Computed values

Formula	System	Functional	Remark	Enthalpy at 298 K relative to the separated reactants [kJ/mol]
the reactant complex of the gas-phase protolysis WO2Cl2 + H2O2 → WO2(OOH)Cl + HCl	singlet	PBE0-D3(BJ)//ωB97X-D3(BJ)	not checked against measurements	-41.1